DFT results

monoclinic Ti(NO3)4 (No. 14) by r2SCAN+rVV10 -> modulus of rigidity (G) 7 GPa, Young's modulus (Y) 19 GPa
monoclinic TaO(PO4) (No. 9) by r²SCAN -> density 5.45 g/cm³, energy above the convex hull of competing phases 20 meV per atom, energy of cohesion 6.44 eV atom⁻¹